Calculated properties

Formula & Symmetry & System & Theory & Remark & Result \\
\hline
amorphous 1:1:2 indium-gallium-zinc oxide & - & Zn atom (neighbours O at 1.96, 1.98, 2.03 and 2.43 Å; H at 1.68 Å; nearest metal Ga at 2.72 Å; 1.68 Å from the defect) at interstitial H (charge -1; as H on metal; nearest metals Zn at 1.7 Å, Ga at 1.7 Å, Zn at 2.9 Å, Zn at 3.0 Å and In at 3.3 Å) & r²SCAN ΔSCF & not checked against measurements; a learned potential made the glass; usually not the lowest form at this charge; includes a lasting rearrangement of the glass; without the cell's charged background, about 0.2 eV higher per unit of positive charge & core-level Zn 2p binding-energy shift (relative to its element's mean in the defect-free film) 0.02 eV \\
bilayer of MoSSe (S-Mo-Se from the bottom) on MoSSe (Se-Mo-S from the bottom) in AbA CbC stacking & - & stacking written from the bottom layer up, anion sites capitalized & DFT (LDA) & not checked against measurements & energy relative to AbA BaB stacking 14.84 meV per unit cell; interlayer spacing between the facing atomic planes 2.884 Å; interlayer shear mode of rigid layers 19.4 cm-1; interlayer breathing mode of rigid layers 29.4 cm-1 \\
transition state for conversion of WCl5 and N2H4 into W(NH2NH)Cl4 and HCl by homogeneous vapor-phase protonolysis & - & doublet path, step 2 of 2 & ωB97X-D3(BJ) & - & magnitude of the imaginary frequency 337 cm-1; Cl-H distance (additional bond between the two reactants) 2.27 Å; Cl-H Mayer bond order (additional bond between the two reactants) 0.14; total Hirshfeld charge on the first reactant's atoms -0.37 e; net spin population on the first reactant's atoms 0.96 \\
gas-phase dissociation Ir(iPr-amd)(CO) → Ir(iPr-amd) + CO & - & iPr-amd: N,N'-diisopropylacetamidinato & ωB97M-V//ωB97X-D3(BJ) & not checked against measurements; far from the other functionals & bond dissociation energy at 0 K 2.99 eV \\
amorphous 2:1:2 indium-gallium-zinc oxide & - & O atom (bonded to 2 Ga and 1 Zn; 3.81 Å from the defect) at interstitial H (charge -1; as a hydroxyl; nearest metals Zn at 2.3 Å, In at 2.5 Å, Zn at 2.5 Å, In at 2.6 Å and Ga at 2.7 Å) & DFT (r2SCAN) & such values missed their lab check; a learned potential made the glass; it may ionize in a larger cell; metals trap two of the electrons, and in HSE06 such forms are almost never as stable as charge +1; includes a lasting rearrangement of the glass & quadrupole coupling C_Q of ¹⁷O 4.26 MHz; field-gradient asymmetry η 0.86 \\
the reaction cyclo[C(CH2CH3)CH2CH2CH2CHCH]* → cyclo[C(CH2CH3)CH2CH2CHCHCH]* + H* on Mo(321) & - & - & RPBE//rev-vdW-DF2 & not checked against measurements & reaction energy (each species adsorbed separately) -0.15 eV \\
first intermediate in the aqueous cleavage of the Si-N bond of Si(NHSiH3)2(OH)-NHSiH3 (a cluster model of silicon nitride) by HF with H3O⁺ & - & 3 further explicit waters, etchant at 1 mol/L, its parts already together, associative path; at this point: adduct & B3LYP-D4/C-PCM & - & Si-N distance (bond to the leaving group) 1.997 Å; Si-F distance (new bond) 1.747 Å; angle between the new bond and the bond to the leaving group 175 degrees \\
the gas-phase dissociation GeCl3(NHMe)⁺ → GeCl3⁺ + NHMe & - & - & ωB97M-V//ωB97X-D3(BJ) & not checked against measurements & dissociation energy at 0 K 2.73 eV \\
the aqueous cleavage of the Si-N bond of Si(CH3)2(NH2)-NHSiH3 (a cluster model of SiCN) by acid hydrolysis with H3O⁺ & - & 3 further explicit waters, etchant at 1 mol/L, an alternative to the lowest path found, associative path & ωB97M-V/SMD//B3LYP-D4 & this method missed its lab check; ωB97M-V's Si-N barriers are far below those from measured etch rates & Gibbs energy barrier at 25 °C (largest rise from the reactants or any minimum reached first) 60.8 kJ/mol \\
gas-phase reaction Mo(iPrCp)2H2 → Mo(iPrCp)H2 + iPrCp & - & - & CCSD(T)//PBE0-D3(BJ) & not checked against measurements; a ground state's spin is unsure & bond dissociation enthalpy at 298 K 524.6 kJ/mol \\
P63mc GaN containing 2.7×10²¹ cm⁻³ of Sn_Ga substitutional defects (6.25% of Ga sites) & - & periodic dopants in the neutral charge state, lattice vectors of the r2SCAN-relaxed undoped host & DFT (r2SCAN) & not checked against measurements & mean linear lattice strain if the cell were freed 1.001 %; lattice strain along c if the cell were freed 1.240 %; lattice strain perpendicular to c if the cell were freed 0.881 %; linear lattice strain per dopant density 3.64 Å³; calculated change in the band gap from the dopants' lattice strain alone -0.213 eV \\
gas-phase DEA pathway from CF3COOH to the fragment anion OH⁻ and its neutral counterpart CF3CO & - & parent molecule: trifluoroacetic acid & r²SCAN-D4//ωB97X-D3(BJ) & not checked against measurements & thermochemical threshold energy at 0 K 2.95 eV \\
NaAuIn2 & Cmcm & geometry optimized at the r²SCAN level, axis convention a < c < b & HSE06 + Boltzmann transport with a constant relaxation time & the same calculation in r2SCAN missed its lab check on Hall coefficients for a constant mean free path; the mean Hall coefficient's sign depends on the scattering that is assumed & ordinary weak-field Hall coefficient at 295 K (negative if electron-like) (field along a) -2.14 ×10⁻¹⁰ m³/C; ordinary weak-field Hall coefficient at 295 K (negative if electron-like) (field along b) -0.661 ×10⁻¹⁰ m³/C; ordinary weak-field Hall coefficient at 295 K (negative if electron-like) (field along c) 2.38 ×10⁻¹⁰ m³/C; ordinary weak-field Hall coefficient at 295 K (negative if electron-like) (averaged over directions) -0.143 ×10⁻¹⁰ m³/C \\
one K atom on suspended single-layer h-BN with a double vacancy & - & - & rev-vdW-DF2 on r²SCAN+rVV10 geometries & the same calculation in r2SCAN+rVV10 missed its lab check & binding energy (at its deepest site, against the free atom, positive if bound) 3.69 eV; energy relative to the free atom (at the transition state for passing through) 0.95 eV; energy relative to an adatom on the pristine sheet (at its deepest site) -3.48 eV; energy relative to an adatom on the pristine sheet (at the transition state for passing through) 1.16 eV \\
monoclinic Hf0.5Zr0.5O2 (P21/c) & - & epitaxially strained to the (001) plane of the polar phase at +1% biaxial strain, in its own lowest-energy orientation, single Hf16Zr16O64 SQS & DFT (r2SCAN) & not checked against measurements & shortest edge of the pseudocubic cell 5.101 Å; middle edge of the pseudocubic cell 5.255 Å; longest edge of the pseudocubic cell 5.319 Å \\
diamond cubic elemental silicon & - & Au in an interstitial position, charge state +1 & DFT (PBEsol) & from a small supercell, whose images affect the defect strongly; rough, as an atom is too loosely held to be harmonic & stretching force constant between Au and Si (the 6 nearest Si) 5.9 eV/Å² \\
4H-carborundum & P6_3mc & Ta in an interstitial position, overall spin moment 1 μB when the defect charge is +4, 0 μB when it is +3 & DFT (r2SCAN) & the same atoms are lower as another defect; an unsure charge correction; one charge would lose its carrier to a band; this method missed its lab check & transition level above valence band (+4/+3) -0.09 eV; transition level below conduction band (+4/+3) 2.70 eV \\
C (carbon) & Fd-3m & substitutional Gd, charge state -1, free-carrier scattering neglected, defect concentration 1 × 10²⁰ cm⁻³ & r²SCAN + T-matrix and Boltzmann transport & this method missed its lab check on dopants that give free carriers & lattice thermal conductivity at 300 K (with only the defect's mass change) 503 W/(m K); lattice thermal conductivity at 300 K (with only the defect's force-constant change) 485 W/(m K) \\
gaseous BH3 & - & name: borane & binary-encounter-Bethe (BEB) theory on Hartree-Fock orbitals with an ωB97M-V threshold & not checked against measurements & total electron-impact ionization cross section at 15 eV 0.312 Å²; total electron-impact ionization cross section at 20 eV 1.12 Å²; total electron-impact ionization cross section at 30 eV 2.32 Å²; total electron-impact ionization cross section at 50 eV 3.14 Å²; total electron-impact ionization cross section at 70 eV 3.24 Å²; total electron-impact ionization cross section at 100 eV 3.07 Å² \\
excess chlorine atom in a-Ti35Si22N43 & - & averaged over the simulated samples & r²SCAN on a learned potential's geometries & the chain of hops may not join up in DFT; a learned potential made the glass & mean hop length along the easiest endless path 1.3 Å \\
O vacancy with added N near the interface of amorphous HfO2 on monolayer WSe2 & - & depth in a-HfO2 = 2.0 Å, relative to interface 1 & TASK & one site in one model; shallow levels aren't counted & stable charge across the gap of monolayer WSe2 -1 e \\
solid In2(tmeda)(Me)6 & - & hypothetical P21/c molecular crystal with 2 formula units in the primitive cell, packing taken from the Ga analog & rev-vdW-DF2 & this method missed its lab check on differences between like compounds; probably too high, as the crystal has no thermal expansion or disorder; the real compound may be bridged, and far less volatile; a very soft mode may overstate the entropy and pressure & sublimation entropy at 298 K and 1 bar 271 J/(mol K) \\
SiH2I surface species on a NbSi2(10-12) slab with silicon termination & - & - & rev-vdW-DF2 & a bond is so stretched that an adsorbate may be little more than its pieces & shortest bond from adsorbate Si to surface Si 2.41 Å; shortest bond from adsorbate Si to surface Nb 2.61 Å; shortest bond from adsorbate H to surface Nb 1.93 Å; shortest bond from adsorbate I to surface Si 2.76 Å; shortest bond from adsorbate I to surface Nb 3.04 Å; longest Si-H bond length within the adsorbate 1.72 Å \\
gas-phase dissociative electron attachment e⁻ + GaMe2(nBu) → GaMe2⁻ + nBu & - & - & PBE0-D3(BJ)//ωB97X-D3(BJ) & not checked against measurements & thermochemical threshold energy at 0 K 2.05 eV \\